DFT results

1. Sn4SiGe5 in R3m, at 1 GPa: r2SCAN meta-GGA relative volume change -1.695 %
2. AgTlI2 in I4/mcm, at 1 GPa: HSE06 hybrid DFT relative volume change -5.006 %
3. tetragonal InGaAl2Sb4 in P-4m2, at 3 GPa: r2SCAN meta-GGA relative volume change -4.993 %
4. tetragonal Mg2HfZr3In6 in I4mm, at 1.5 GPa: r2SCAN meta-GGA relative volume change -1.811 %
5. rhombohedral AlBN2 in R3m, at 1.5 GPa: r2SCAN meta-GGA relative volume change -0.571 %
6. trigonal Hg3SSe2 in P3m1, at 4 GPa: r2SCAN meta-GGA relative volume change -6.340 %
7. trigonal RuCo2Ag in P3m1, at 3 GPa: r2SCAN meta-GGA relative volume change -1.538 %
8. tetragonal LiBSe2 in I-42d, at 3 GPa: r2SCAN meta-GGA relative volume change -4.570 %
9. trigonal Ga3NPAs in P3m1, at 10 GPa: DFT (PBEsol) relative volume change -8.676 %
10. Zr2SnS5Se in P3m1, at 2 GPa: r2SCAN+D3(BJ) relative volume change -5.244 %
11. trigonal Cr2S3Se in P3m1, at 4 GPa: r2SCAN+D3(BJ) relative volume change -7.206 %
12. tetragonal Ba2CdWO6 in I4/m, at 4 GPa: HSE06 hybrid DFT relative volume change -2.818 %